Computed values

| Compound | Space group | Case | Theory | Remark | Result |
|---|---|---|---|---|---|
| α-elemental chromium | - | -1% equibiaxial strain in (001) | PET-MAD-S 1.6 (machine-learned potential) | - | energy relative to the unstrained cell 3.034 meV/atom; mean in-plane stress, positive in tension -4.394 GPa |
| Hf3ZrNi4Ga2Sb2 | C2 | -1.2% uniaxial deformation along [001] | r²SCAN | - | energy relative to the unstrained cell 1.907 meV/atom; uniaxial stress, positive in tension -2.801 GPa |
| La2Fe2O3S2 | I4/mmm | +1.2% uniaxial deformation along [110] | PET-OMat-S (machine-learned potential) | - | energy relative to the unstrained cell 1.086 meV/atom; uniaxial stress, positive in tension 1.793 GPa |
| In3AsS3 | Cm | -1.5% equibiaxial strain in (010) | MACE-MPA-0 (machine-learned potential) | - | energy relative to the unstrained cell 2.419 meV/atom; mean in-plane stress, positive in tension -0.907 GPa |
| Hg3ZnSTe3 | R3m | [11-20]–[0001] shear strain: +5.4% | HSE | - | energy relative to the unstrained cell 3.624 meV/atom; shear stress 0.678 GPa |
| La3TiSb5 | P63/mcm | -3% uniaxial deformation along [11-20] | PET-OMAD-S (machine-learned potential) | - | energy relative to the unstrained cell 4.855 meV/atom; uniaxial stress, positive in tension -2.090 GPa |
| Ge6Se5Te | C2/m | +0.5% uniaxial deformation along [010] | MACE-MPA-0 (machine-learned potential) | - | energy relative to the unstrained cell 0.097 meV/atom; uniaxial stress, positive in tension 0.260 GPa |
| W2TiS5Te | Cm | +0.5% equibiaxial strain in (001) | r²SCAN+D3(BJ) | - | energy relative to the unstrained cell 0.284 meV/atom; mean in-plane stress, positive in tension 0.565 GPa |
| rutile vanadium(IV) oxide | - | +2.4% uniaxial deformation along [110] | SevenNet-l3i5 (machine-learned potential) | - | energy relative to the unstrained cell 5.576 meV/atom; uniaxial stress, positive in tension 6.462 GPa |
| Nb2WMo4 | Fmm2 | +3.6% uniaxial deformation along [010] | PET-OMAD-S (machine-learned potential) | - | energy relative to the unstrained cell 11.88 meV/atom; uniaxial stress, positive in tension 6.799 GPa |
| Mg2ZnAs2 | Ibam | -1.5% uniaxial deformation along [001] | GGA-PBEsol | - | energy relative to the unstrained cell 0.704 meV/atom; uniaxial stress, positive in tension -0.775 GPa |
| AlInB8P6Sb4 | Pm | +1% uniaxial deformation along [010] | PET-OMat-S (machine-learned potential) | - | energy relative to the unstrained cell 0.808 meV/atom; uniaxial stress, positive in tension 1.630 GPa |
| Ti2CN | C2/m | -1.5% uniaxial deformation along [100] | GFN1-xTB (tight binding) | - | energy relative to the unstrained cell 2.030 meV/atom; uniaxial stress, positive in tension -4.974 GPa |
| YSc2Al2N5 | R3m | -2% equibiaxial strain in (0001) | r²SCAN | - | energy relative to the unstrained cell 14.71 meV/atom; mean in-plane stress, positive in tension -10.97 GPa |
| MgCo6GaC2 | Fm-3m | uniaxially strained by +3% along [111], zero transverse strain | PET-OMat-S (machine-learned potential) | - | energy relative to the unstrained cell 8.862 meV/atom; uniaxial stress, positive in tension 8.679 GPa |
| PuO | R-3m | uniaxially strained by +2.4% along [1-100], zero transverse strain | MACE-MPA-0 (machine-learned potential) | doubtful | energy relative to the unstrained cell 6.396 meV/atom; uniaxial stress, positive in tension 5.568 GPa |
| NiAgCu2 | P2/m | -1% biaxial strain in the (100) plane | SevenNet-0 (machine-learned potential) | - | energy relative to the unstrained cell 1.842 meV/atom; mean in-plane stress, positive in tension -2.303 GPa |
| Sr4Te3S | Pm-3m | +1% uniaxial strain along [001] | PET-OMat-S (machine-learned potential) | - | energy relative to the unstrained cell 0.800 meV/atom; uniaxial stress, positive in tension 0.708 GPa |
| GaBN2 | P3m1 | +2% equibiaxial strain in (0001) | MACE-MPA-0 (machine-learned potential) | - | energy relative to the unstrained cell 8.839 meV/atom; mean in-plane stress, positive in tension 7.944 GPa |
| ScNb4Fe5 | P4/mmm | +2.4% uniaxial deformation along [100] | SevenNet-l3i5 (machine-learned potential) | - | energy relative to the unstrained cell 2.985 meV/atom; uniaxial stress, positive in tension 2.756 GPa |
| RuRh4Ni5 | P3m1 | +0.75% biaxial strain in the (0001) plane | PET-OMat-S (machine-learned potential) | - | energy relative to the unstrained cell 1.773 meV/atom; mean in-plane stress, positive in tension 2.934 GPa |
| Nb2Sn3S10 | C2/m | [010]–[100] shear strain: +1.5% | r²SCAN+D3(BJ) | - | energy relative to the unstrained cell -0.473 meV/atom; shear stress 0.569 GPa |
| W7Co6 | R-3m | +2.4% equibiaxial strain in (10-10) | EAM (force field) | - | energy relative to the unstrained cell 17.82 meV/atom; mean in-plane stress, positive in tension 8.188 GPa |
| hexagonal cadmium monosulfide | - | [0001]–[11-20] shear strain: +4.5% | DFT-LDA | - | energy relative to the unstrained cell 2.300 meV/atom; shear stress 0.681 GPa |